V2Pt2S6TeSe (Cm, No. 8) was studied in rVV10, where its lowest zone-centre optic mode frequency (negative when imaginary) equals 83.07 cm⁻¹. Cd4Se3Te (R-3m, No. 166) was studied in r2SCAN+rVV10, where its DOS within ~0.2 eV of EF equals 0.145 states/eV per atom. Within ωB97X, K2NiF4-type calcium orthosilicate ((100) in-plane biaxial strain of +3%) is found to have a calculated energy band gap of 11.23 eV. MgLaAuP2 (P3m1, No. 156) was studied in DFT-r2SCAN, where its C13 equals 44.37 GPa, its C33 equals 130.5 GPa, its C44 equals 30.85 GPa, its Poisson's ratio (Hill) equals 0.275, its longitudinal wave velocity of the polycrystalline aggregate equals 4.581 km s⁻¹ and its S-wave velocity of the polycrystalline material equals 2.552 km s⁻¹. In2AlSb3 (Imm2) was studied in vdW-DF3-opt2, where its cell volume per atom equals 33.3 Å3/atom. Within DFT-PBEsol, CdAl2 (Fm-3m) is found to have a calculated energy band gap of 0.00 eV. Within DFT-PBEsol, Ag2PbSTe2 (Cmc21, No. 36) is found to have a formation energy of -0.02 eV atom⁻¹. Hf3TiCN3 (Pmmm) was studied in DFT-PBEsol, where its cell volume per atom equals 11.1 Å3/atom. Within DFT-PBEsol, Cu2ZrBi2 (P-3m1, No. 164) is found to have a cell volume per atom of 22.8 Å3/atom. Within DFT-r2SCAN, LuMo2Si2 (I4/mmm, No. 139) (remark: without LO-TO splitting) is found to have a highest Γ-point phonon frequency of 481 cm⁻¹. K2NaLiZn2S4 (C222, No. 21) was studied in DFT (LDA), where its calculated smallest valence-to-conduction band gap at the same k-point equals 2.152 eV. Within MACE-MPA-0 (machine-learned potential), InAl2BSb4 (R3m, No. 160) is found to have a cell volume per atom of 28.5 Å3/atom.